Compound  Symmetry  Functional  Result
BaSr2SnCl8  Pmmm  r²SCAN+rVV10  per-atom electron population of the occupied Ba(5p) states 6.0; occupied Ba 5p band centre relative to the VBM -11.04 eV; per-atom electron population of the occupied Sn(5s) states 2.0; occupied Sn 5s band centre relative to the VBM -4.24 eV; per-atom electron population of the occupied Sn(5p) states 1.2; per-atom electron population of the occupied Cl(3p) states 5.7
AlMoF₆  Fm3̄m  r²SCAN+U  energy above the ground-state hull 25 meV per atom; crystal density 3.43 g/cm³
Bi₃O₄F  C2/c  r2SCAN meta-GGA  per-atom electron population of the occupied F(2p) states 5.7; occupied F 2p band centre relative to the VBM -3.31 eV
Cu₂MgSiSe₂S₂  C2  HSE06 hybrid DFT  calculated band gap Eg 2.5 eV